First-principles data

rhombohedral Co₃NiSi₈ (space group R-3m), ε_[1-100] = -3%, uniaxial by PET-OMAD-S (machine-learned potential) → E_strained − E_unstrained 8.025 meV per atom, uniaxial stress (tension positive) -6.624 GPa
monoclinic Al₂PCl₂Br (space group P2/m), applied [001]–[010] shear of +3% by PET-OMat-S+D3(BJ) (machine-learned potential) → E_strained − E_unstrained 0.657 meV per atom, shear stress 0.263 GPa
orthorhombic Mg₃PAs (space group Pmm2), +3% equibiaxial strain in (010), other strain components zero by SevenNet-l3i5 (machine-learned potential) → E_strained − E_unstrained 15.93 meV per atom, average in-plane stress (tensile positive) 3.454 GPa
Ga3AlN4 (space group P3m1), +1% biaxial strain in the (0001) plane by PET-MAD-S 1.6 (machine-learned potential) → E_strained − E_unstrained 2.976 meV per atom, average in-plane stress (tensile positive) 4.224 GPa
tetragonal NaCa₂LaTi₄O₁₂ (space group P-42m), +0.8% biaxial strain parallel to (100) by MACE-MPA-0 (machine-learned potential) → E_strained − E_unstrained 1.584 meV per atom, average in-plane stress (tensile positive) 2.688 GPa
hexagonal Ti₃Al (trititanium aluminide) (space group P6₃/mmc), applied [0001]–[1-100] shear of +3.6% by PET-MAD-S 1.6 (machine-learned potential) → E_strained − E_unstrained 4.059 meV per atom, shear stress 2.173 GPa
tetragonal Ge₂CO₂ (space group I-4m2), +0.5% biaxial strain parallel to (001) by SevenNet-l3i5+D3(BJ) (machine-learned potential) (remark: doubtful: it relaxed to a cell whose proportions differ from the given one's by over 8%) → E_strained − E_unstrained 0.383 meV per atom, average in-plane stress (tensile positive) 0.917 GPa
tetragonal KLiSe (space group P4/nmm), ε_[100] = -0.8%, uniaxial by DFT-PBEsol → E_strained − E_unstrained 0.245 meV per atom, uniaxial stress (tension positive) -0.367 GPa
tetragonal Pb₂ZrSnO₆ (space group P4mm), ε_[001] = -3.6%, uniaxial by PET-OMAD-S (machine-learned potential) → E_strained − E_unstrained 11.72 meV per atom, uniaxial stress (tension positive) -8.084 GPa
trigonal Hf₂TiS₃Se₃ (space group P3m1), +2.4% equibiaxial strain in (0001), other strain components zero by PBE+D3(BJ) → E_strained − E_unstrained 11.45 meV per atom, average in-plane stress (tensile positive) 3.464 GPa
t-zirconia, -1% biaxial strain parallel to (110) by DFT-PBEsol → E_strained − E_unstrained 3.312 meV per atom, average in-plane stress (tensile positive) -4.436 GPa
vacancy-ordered double perovskite cesium tin(IV) iodide, ε_[001] = -2%, uniaxial by DFT (LDA) → E_strained − E_unstrained 0.506 meV per atom, uniaxial stress (tension positive) -0.207 GPa